First-principles data

We ran r2SCAN meta-GGA on PaRuPt₂ (P4/mmm, tetragonal) and found that its mean interband ε2 from 800 to 2500 nm is 23.

We ran r2SCAN + spin-orbit coupling on Na₃PaSn₂Te₆ (C2/m, monoclinic) and found that its valence spin splitting is 0.00 meV, its valence spin splitting coefficient α is 0.00 eV Å, its conduction spin splitting is 0.00 meV and its conduction spin splitting coefficient α is 0.00 eV Å.

When Ru-99 Moessbauer spectrometry of YbMg₂RuH₈ (P3̄m1, trigonal) is calculated with r2SCAN meta-GGA, the isomer shift against Ru metal (Ru) is -0.08 mm/s, the quadrupole coupling (Ru) is 0.07 mm/s, the field gradient Vzz (Ru) is 0.93 ×10²¹ V/m² and the field gradient's asymmetry (Ru) is 0.00.

We ran r2SCAN shifted to the HSE06 gap on Tl₃ReClF₆ (P4/mbm, tetragonal) and found that its refractive index at long wavelengths is 1.82, its electronic permittivity is 3.31, its refractive index at 589 nm is 1.85, its birefringence at long wavelengths is 0.021, its birefringence at 589 nm is 0.024 and its Abbe number is 33.

When CaY₂ZrAs₄ (P2/m, monoclinic) is calculated with r2SCAN meta-GGA, the mean interband ε2 from 800 to 2500 nm is 9.1.

When Rb2CrAs2 (Ibam) is calculated with r2SCAN+rVV10, the electrons per atom (filled shells, Rb 4p) is 6.0, the band centre from the Fermi level (filled shells, Rb 4p) is -12.33 eV, the electrons per atom (filled shells, Cr 3d) is 4.9, the band centre from the Fermi level (filled shells, Cr 3d) is -2.32 eV, the electrons per atom (filled shells, As 4s) is 1.7 and the band centre from the Fermi level (filled shells, As 4s) is -10.37 eV.

When Li₂Mg₂RhPdZn₂ (P4̄m2, tetragonal) is calculated with r2SCAN meta-GGA, the states at the Fermi level per eV per atom of its element (Rh 4d) is 0.46, the states at the Fermi level per eV per atom of its element (Pd 4d) is 0.12 and the states at the Fermi level per eV per atom of its element (Zn 3d) is 0.008.

We ran r2SCAN+U on MnF₄ (I4₁/a, tetragonal) and found that its gap slope with pressure is 14.1 meV/GPa, its calculated gap slope with log volume is -0.23 eV, its calculated least direct gap slope with log volume is -0.23 eV, its log moment slope with log volume is 0.02 and its hydrostatic bulk modulus is 16.4 GPa.